amorphous Zn42In38Si20 oxide by r2SCAN with HSE06's shift (remark: a learned potential made the glass) -> n (λ = 633 nm) 1.937
glassy Sn–In–Mg–O (23 at.% Sn, 10.4 at.% In, 2.5 at.% Mg and 64.1 at.% O) by r2SCAN with HSE06's shift (remark: a learned potential made the glass) -> n (λ = 633 nm) 2.079
glassy SiBC:H (30 at.% Si, 6 at.% B, 50 at.% C and 14 at.% H, ρ = 2.181 g/cm³) by r2SCAN with HSE06's shift (remark: a learned potential made the glass; this method failed a lab check: refractive index) -> n (λ = 633 nm) 2.451
glassy Zn–Si–O (30.4 at.% Zn, 13 at.% Si and 56.5 at.% O) by r2SCAN with HSE06's shift (remark: a learned potential made the glass) -> n (λ = 633 nm) 1.781
glassy Zn–Ga–O (35.3 at.% Zn, 11.8 at.% Ga and 52.9 at.% O) by r2SCAN with HSE06's shift (remark: a learned potential made the glass) -> n (λ = 633 nm) 2.005
glassy Sn–Ge–In–O (19 at.% Sn, 8.6 at.% Ge, 6.9 at.% In and 65.5 at.% O) by r2SCAN with HSE06's shift (remark: a learned potential made the glass) -> n (λ = 633 nm) 2.016
amorphous In58Ga30Sn12 oxide by r2SCAN with HSE06's shift (remark: a learned potential made the glass) -> n (λ = 633 nm) 2.064
glassy Si:H (54 at.% Si and 46 at.% H, ρ = 1.848 g/cm³) by r2SCAN with HSE06's shift (remark: a learned potential made the glass; this method failed a lab check: refractive index) -> n (λ = 633 nm) 2.967
amorphous In42Ga25Sn21Zn12 oxide by r2SCAN with HSE06's shift (remark: a learned potential made the glass) -> n (λ = 633 nm) 2.052
glassy SiCNO (atomic ratio Si:C:N:O = 39:41:13:7, ρ = 2.547 g/cm³) by r2SCAN with HSE06's shift (remark: a learned potential made the glass; this method failed a lab check: refractive index) -> n (λ = 633 nm) 2.711
glassy Sn–Zn–O (20.9 at.% Sn, 18.6 at.% Zn and 60.5 at.% O) by r2SCAN with HSE06's shift (remark: a learned potential made the glass) -> n (λ = 633 nm) 2.067
amorphous Si76La24 oxide by r2SCAN with HSE06's shift (remark: a learned potential made the glass) -> n (λ = 633 nm) 1.632
glassy In–Zn–Si–O (25.4 at.% In, 10.2 at.% Zn, 5.3 at.% Si and 59 at.% O) by r2SCAN with HSE06's shift (remark: a learned potential made the glass) -> n (λ = 633 nm) 2.007
glassy SiN<sub>1.222</sub> (ρ = 2.895 g/cm³) by r2SCAN with HSE06's shift (remark: a learned potential made the glass; this method failed a lab check: refractive index) -> n (λ = 633 nm) 2.195
glassy In–Zn–Sn–O (17.7 at.% In, 14.8 at.% Zn, 8.7 at.% Sn and 58.8 at.% O) by r2SCAN with HSE06's shift (remark: a learned potential made the glass) -> n (λ = 633 nm) 2.104
glassy Zn–Al–Sn–O (32.9 at.% Zn, 8.2 at.% Al, 4.6 at.% Sn and 54.3 at.% O) by r2SCAN with HSE06's shift (remark: a learned potential made the glass) -> n (λ = 633 nm) 1.952
glassy Zn–Ga–In–Si–O (30 at.% Zn, 10 at.% Ga, 2.7 at.% In, 2.7 at.% Si and 54.5 at.% O) by r2SCAN with HSE06's shift (remark: a learned potential made the glass) -> n (λ = 633 nm) 1.966
glassy SiN:H (54 at.% Si, 25 at.% N and 21 at.% H, ρ = 2.555 g/cm³) by r2SCAN with HSE06's shift (remark: a learned potential made the glass; this method failed a lab check: refractive index) -> n (λ = 633 nm) 3.143
glassy Zn–In–O (30.4 at.% Zn, 15.7 at.% In and 53.9 at.% O) by r2SCAN with HSE06's shift (remark: a learned potential made the glass) -> n (λ = 633 nm) 2.172
amorphous In71Ga23Sn6 oxide by r2SCAN with HSE06's shift (remark: a learned potential made the glass) -> n (λ = 633 nm) 2.091
glassy In–Si–Zn–O (24.1 at.% In, 10.1 at.% Si, 4.7 at.% Zn and 61.1 at.% O) by r2SCAN with HSE06's shift (remark: a learned potential made the glass) -> n (λ = 633 nm) 1.917
glassy silicon (ρ = 2.285 g/cm³) by r2SCAN with HSE06's shift (remark: a learned potential made the glass; this method failed a lab check: refractive index) -> n (λ = 633 nm) 4.291
glassy In–Ge–Sn–O (16.2 at.% In, 10.8 at.% Ge, 9 at.% Sn and 64 at.% O) by r2SCAN with HSE06's shift (remark: a learned potential made the glass) -> n (λ = 633 nm) 2.014
amorphous In86Zn9W5 oxide by r2SCAN with HSE06's shift (remark: a learned potential made the glass) -> n (λ = 633 nm) 2.153
glassy In–Ga–Al–Zn–O (24.4 at.% In, 9.8 at.% Ga, 3.3 at.% Al, 3.3 at.% Zn and 59.3 at.% O) by r2SCAN with HSE06's shift (remark: a learned potential made the glass) -> n (λ = 633 nm) 2.047
glassy In–Sn–Ga–O (23.1 at.% In, 10.2 at.% Sn, 4.6 at.% Ga and 62 at.% O) by r2SCAN with HSE06's shift (remark: a learned potential made the glass) -> n (λ = 633 nm) 2.086
glassy SiN<sub>0.136</sub> (ρ = 2.376 g/cm³) by r2SCAN with HSE06's shift (remark: a learned potential made the glass; this method failed a lab check: refractive index) -> n (λ = 633 nm) 3.990
glassy Si–Al–La–O (20.8 at.% Si, 10.8 at.% Al, 4.3 at.% La and 64.2 at.% O) by r2SCAN with HSE06's shift (remark: a learned potential made the glass) -> n (λ = 633 nm) 1.589
glassy SiOH (atomic ratio Si:O:H = 74:9:17, ρ = 2.054 g/cm³) by r2SCAN with HSE06's shift (remark: a learned potential made the glass; this method failed a lab check: refractive index) -> n (λ = 633 nm) 3.523
glassy Zn–Mg–Al–Ga–O (23.1 at.% Zn, 12.2 at.% Mg, 8.5 at.% Al, 3.3 at.% Ga and 52.9 at.% O) by r2SCAN with HSE06's shift (remark: a learned potential made the glass) -> n (λ = 633 nm) 1.851
amorphous Sn55Zn45 oxide by r2SCAN with HSE06's shift (remark: a learned potential made the glass) -> n (λ = 633 nm) 2.088
glassy Si–P–La–Ca–O (19.7 at.% Si, 6.8 at.% P, 4.1 at.% La, 3.4 at.% Ca and 66 at.% O) by r2SCAN with HSE06's shift (remark: a learned potential made the glass) -> n (λ = 633 nm) 1.577